DFT results

Q: What does PBEsol give for CoPtRu2Si5 (P3m1) (remark: doubtful: it relaxed to a cell whose proportions differ from the given one's by over 8%)?
A: The DOS within ~0.2 eV of E_F is 0.552 states/eV per atom.